Calculated properties

We ran a mean-field microkinetic model on r2SCAN+rVV10//rev-vdW-DF2 (worse than guessing on published processes) on thermal ALD of TiN on N/Ti-terminated TiN(100) using Ti(C6H6)2 and then NH3 (doses: 10 Pa for 2 s then 100 Pa for 10 s, with 5 s purges) (remark: this model missed its lab check; the model lacks some of a nitride's states, so a lack of growth may be false; growth from the precursor alone may be false; the model has no sink for the precursor's carbon, so any that stays limits growth; self-limited growth) and found that its net N growth per cycle (300 °C) is 0.37 atoms/nm², its net Ti growth per cycle (300 °C) is 0.37 atoms/nm², its net N growth per cycle (400 °C) is 1.2 atoms/nm² and its net Ti growth per cycle (400 °C) is 1.2 atoms/nm².